Task: estimate the DFT-r2SCAN result for TaNbMo14 (Cmmm).
Answer: plasma frequency 7.53 eV, rms Fermi velocity 8.30 ×10⁵ m/s, resistivity times mean free path 7.59 ×10⁻¹⁶ Ω m², lowest plasma frequency 7.24 eV, highest plasma frequency 7.73 eV and resistivity times mean free path along best axis 7.21 ×10⁻¹⁶ Ω m²

Q: What does DFT-r2SCAN give for La₅YMg₄ (P4/mmm)?
A: The plasma frequency is 2.62 eV, the rms Fermi velocity is 3.16 ×10⁵ m/s, the resistivity times mean free path is 25.1 ×10⁻¹⁶ Ω m², the lowest plasma frequency is 1.41 eV, the highest plasma frequency is 3.05 eV and the resistivity times mean free path along best axis is 18.6 ×10⁻¹⁶ Ω m².

Task: estimate the DFT-r2SCAN result for Pd₅PtAl₂ (Pbam).
Answer: plasma frequency 4.72 eV, rms Fermi velocity 4.08 ×10⁵ m/s, resistivity times mean free path 10.6 ×10⁻¹⁶ Ω m², lowest plasma frequency 4.59 eV, highest plasma frequency 4.81 eV and resistivity times mean free path along best axis 10.3 ×10⁻¹⁶ Ω m²

Task: estimate the r²SCAN+rVV10 result for Ba₂La₃S₆ (C2/m).
Answer: plasma frequency 2.19 eV, rms Fermi velocity 4.30 ×10⁵ m/s, resistivity times mean free path 45.0 ×10⁻¹⁶ Ω m², lowest plasma frequency 2.00 eV, highest plasma frequency 2.46 eV and resistivity times mean free path along best axis 37.0 ×10⁻¹⁶ Ω m²

Task: estimate the DFT-r2SCAN result for Ca₃RhIn₃Ge₂ (P-62m).
Answer: plasma frequency 3.51 eV, rms Fermi velocity 4.16 ×10⁵ m/s, resistivity times mean free path 19.6 ×10⁻¹⁶ Ω m², lowest plasma frequency 3.41 eV, highest plasma frequency 3.56 eV and resistivity times mean free path along best axis 17.8 ×10⁻¹⁶ Ω m²

Task: estimate the DFT-r2SCAN result for La₂Ag₃ZnGa₄ (P-4m2).
Answer: plasma frequency 4.84 eV, rms Fermi velocity 6.41 ×10⁵ m/s, resistivity times mean free path 14.1 ×10⁻¹⁶ Ω m², lowest plasma frequency 4.05 eV, highest plasma frequency 5.18 eV and resistivity times mean free path along best axis 12.3 ×10⁻¹⁶ Ω m²

Q: What does DFT-r2SCAN give for Ag₂Zn₄Al (R-3m)?
A: The plasma frequency is 7.24 eV, the rms Fermi velocity is 10.3 ×10⁵ m/s, the resistivity times mean free path is 10.7 ×10⁻¹⁶ Ω m², the lowest plasma frequency is 6.75 eV, the highest plasma frequency is 8.13 eV and the resistivity times mean free path along best axis is 9.59 ×10⁻¹⁶ Ω m².

Task: estimate the DFT-r2SCAN result for La₃Pt₄Zn₇ (C2/m).
Answer: plasma frequency 3.46 eV, rms Fermi velocity 4.16 ×10⁵ m/s, resistivity times mean free path 18.5 ×10⁻¹⁶ Ω m², lowest plasma frequency 2.66 eV, highest plasma frequency 4.45 eV and resistivity times mean free path along best axis 12.0 ×10⁻¹⁶ Ω m²